DFT results

fivefold site of GaF₃(011̄2), reaction Ga* + 3 F* + 2 Hacac(g) → Ga vacancy + GaF(acac)2(g) + 2 HF(g) at a top Ga atom (originally bonded to 5 F), surface area of 2.01 nm² per cell; r2SCAN+rVV10 (remark: this method missed its lab check on which materials etch); energy of the overall reaction per atom removed: 3.63 eV
sinoite (N₂OSi₂), N_O–Hᵢ pair, charge -1, spin 1/2, about Cs symmetry, nucleus: N with 1 H at 1.03 Å and 2 Si at 1.70 Å, part of the defect, 1.7 Å from the atom with the most spin; HSE06 (remark: this charge is never the stable one); ¹⁴N principal hyperfine coupling constant (smallest in magnitude): 107 MHz; ¹⁴N HFC principal value Aii (second largest in magnitude): 108 MHz; principal ¹⁴N hyperfine coupling constant of largest magnitude: 108 MHz; part of the ¹⁴N hyperfine constant a_iso due to core-electron spin polarization: 2.95 MHz